Calculated properties

Compound	Symmetry	Theory	Result
monoclinic Mg8In2Sn	C2/m, monoclinic	r2SCAN	field gradient Vzz (In) 4.86 ×10²¹ V/m²; field gradient's asymmetry (In) 0.46; quadrupole coupling size (In) 90.8 MHz; highest NQR line (In) 14.9 MHz; field gradient Vzz (Sn) -3.63 ×10²¹ V/m²; field gradient's asymmetry (Sn) 0.62
tetragonal Y2AgO4	I4/mmm, tetragonal	r2SCAN	bulk modulus 148 GPa
monoclinic NaInI4	P2_1/c, monoclinic	r2SCAN+rVV10	electrons per atom (filled shells, In 5s) 1.0; band centre from the valence band top (filled shells, In 5s) -5.62 eV; electrons per atom (filled shells, In 5p) 1.6; electrons per atom (filled shells, I 5p) 5.3; band centre from the valence band top (filled shells, I 5p) -1.28 eV
cubic K2FeIO6	Fm-3m, cubic	HSE06	computed least direct gap 2.36 eV; computed band gap with spin-orbit coupling 2.32 eV